First-principles data

## ordered Nb2W0.5Mo0.5 (P2/m)
v2-sregTM results
density of states within about 0.4 eV of the Fermi energy: 0.935 states/eV per atom

## TeSe5 (C2)
HSE06@PBE results
calculated Eg (direct): 0.794 eV